compound	space group	functional	result
ZnIn₆Ga	Amm2	DFT (r2SCAN)	ε″ (interband, 0.5 eV) 152; ε″ (interband, 0.75 eV) 60; ε″ (interband, 1 eV) 50; ε″ (interband, 1.25 eV) 40; ε″ (interband, 1.5 eV) 28; ε″ (interband, 2 eV) 14
Zr2As	P-62m	DFT (r2SCAN)	ε″ (interband, 3 eV) 9.7; ε″ (interband, 5 eV) 8.2
FeRh₇	Fm3̄m	DFT (r2SCAN)	ε″ (interband, 0.5 eV) 187; ε″ (interband, 0.75 eV) 100; ε″ (interband, 1 eV) 81; ε″ (interband, 1.25 eV) 64; ε″ (interband, 1.5 eV) 47; ε″ (interband, 2 eV) 31
Y₂Ga₈Al	P4/mmm	DFT (r2SCAN)	ε″ (interband, 0.5 eV) 173; ε″ (interband, 0.75 eV) 92; ε″ (interband, 1 eV) 59; ε″ (interband, 1.25 eV) 42; ε″ (interband, 1.5 eV) 37; ε″ (interband, 2 eV) 28
ScB₁₂	Fm3̄m	DFT (r2SCAN)	ε″ (interband, 0.5 eV) 6.7; ε″ (interband, 0.75 eV) 7.0; ε″ (interband, 1 eV) 5.3; ε″ (interband, 1.25 eV) 2.2; ε″ (interband, 1.5 eV) 1.1; ε″ (interband, 2 eV) 6.1
TiW₇	Im3̄m	DFT (r2SCAN)	ε″ (interband, 3 eV) 19; ε″ (interband, 5 eV) 19
SrRuIrGe₂	I4̄m2	DFT (r2SCAN)	ε″ (interband, 3 eV) 12; ε″ (interband, 5 eV) 6.4
MgNi₃Ga₂	P6₃/mmc	DFT (r2SCAN)	ε″ (interband, 3 eV) 9.6; ε″ (interband, 5 eV) 8.7
Ba2W2N5	C2/m	DFT (r2SCAN)	ε″ (interband, 0.5 eV) 0.34; ε″ (interband, 0.75 eV) 1.1; ε″ (interband, 1 eV) 1.3; ε″ (interband, 1.25 eV) 1.8; ε″ (interband, 1.5 eV) 1.9; ε″ (interband, 2 eV) 4.2
Hf₃V₄P₄	Immm	DFT (r2SCAN)	ε″ (interband, 3 eV) 15; ε″ (interband, 5 eV) 12
Y₂Pt₃Si₂	Pbam	DFT (r2SCAN)	ε″ (interband, 3 eV) 13; ε″ (interband, 5 eV) 11
MgTaCo₂	Fm3̄m	DFT (r2SCAN)	ε″ (interband, 3 eV) 23; ε″ (interband, 5 eV) 8.6